compound  symmetry  case  theory  energy of substitution [eV]
As2CaCu4  R-3m  Hg(Cu) (next to 4 As and 6 Cu), 1/16 substitution  PET-OMAD-S (machine-learned potential)  1.05
ordered Hf0.5Zr0.5S0.75Se1.25  P1  P(Se) (site 4 of 5), 1/10 substitution  rVV10  1.76